Simulation summary

Within DFT-r2SCAN, K2 Np1 Rh2 S6 (#12) is found to have an E_f of -1.2 eV/atom.